Calculated properties

We ran GGA-PBE on cubic Laves phase ZrZn2 and found that its density of states within about 0.2 eV of the Fermi level is 1.236 states/eV per atom.